First-principles data

Q: What does optB88-vdW give for In₅Ti₄Sc in P4/mmm (remark: doubtful: it includes the strain energy of another functional's geometry)?
A: The heat of formation is -0.16 eV per atom.

Task: estimate the HSE06 hybrid DFT result for Pb₆SSeTe₄ in Cm.
Answer: computed direct gap Eg,dir 1.065 eV

Q: What does r²SCAN+D3(BJ) give for N in P1̄?
A: The electron effective mass m* is 1.31 m0.

Task: estimate the HSE06 hybrid DFT result for WMo3S6Se2 in Imm2 (+3.6% shear strain between [001] and [100]).
Answer: computed bandgap energy 1.18 eV